First-principles data

β-MoMgO$_{4}$, (001) facet, terminated by O (out of MgO), with Mo beneath, from the bulk band edges by r2SCAN meta-GGA => E$_{vac}$ − E$_{VBM}$ 8.47 eV